With LAK, we obtain for GaSiO3(11-20) surface (P-31m, no. 162) (9.4 Å film) an ionization potential of 7.69 eV.